Compound  Symmetry  Case  Method  Remark  Result
VCoCu  I4mm  (100) surface, 6.0 Å film  PBE  -  density of states within about 0.2 eV of the Fermi level 1.185 states/eV per atom; spin polarisation near the Fermi level 7.94 %; largest spin moment on one atom 1.133 μB
GaAlN2  Pmn2_1, #31  -  PBE+D3  doubtful: it includes the strain energy of another functional's geometry  energy of formation -0.9 eV per atom
RuIr  P4/mmm, #123  (110) slab, 7.7 Å thick  LDA  -  work function 5.3 eV
Mg5ZnO6  C2/m, #12  chlorine at the oxygen position (next to 5 Mg and 1 Zn), sublattice concentration 1/12  SevenNet-l3i5 (machine-learned potential)  -  substitution energy 5.2 eV
tetragonal HfH2  -  (100) slab, 6.9 Å thick  optB88-vdW  -  work function 3.3 eV
Heusler MnNi2Ge  -  (110) slab, 8.2 Å thick  PBE  -  surface energy 1.3 J/m²
MgHg2Te3  I-4m2, #119  -  PBEsol  -  energy of formation -0.4 eV per atom
Nb3Te4  P6_3/m, #176  (0001) slab, 5.5 Å thick  PBE  -  mean distance to the nearest neighbour 2.745 Å; distance between the film's outermost nuclei 4.280 Å; shortest distance between two atoms 2.647 Å
W2S3Se  P-3m1, #164  niobium at the tungsten position (next to 3 S and 3 Se), with 8.33% niobium  PBE+D3(BJ)  -  lattice constant a 3.199 Å; lattice constant c 24.43 Å; mean distance from the doped site to its 6 nearest neighbours 2.496 Å; change in volume per atom 0.207 %
WMoSe2Te2  Pmn21  sheet, 2 layers  PBE+D3(BJ)  doubtful  work function 4.2 eV
SnSi  Pmma, #51  gallium at the silicon position, with 25% gallium  r2SCAN  -  theoretical gap between filled and empty levels 0.000 eV
WMoO4  P-6m2  neutral Mo vacancy, 24-atom cell  optB86b-vdW  -  net spin moment of the cell 0.091 μB; largest spin moment on one atom 0.021 μB
PdHfO3  R-3, #148  (11-20) slab, 8.2 Å thick  PBEsol  doubtful: the cells may differ in a second way, such as a distortion that only some of them made, so their differences needn't come from the stated change  electron affinity 5.4 eV
chalcopyrite CuGaSe2  -  (110) slab, 6.0 Å thick  HSE06  -  ionization potential 6.1 eV
BaNbMnAs2  I-4m2, #119  -  PBEsol  -  density of states within about 0.2 eV of the Fermi level 0.491 states/eV per atom; spin polarisation near the Fermi level -25.90 %; largest spin moment on one atom 2.740 μB
TiTaSi4  F222, #22  (110) slab, 6.3 Å thick  PBE  -  work function 4.2 eV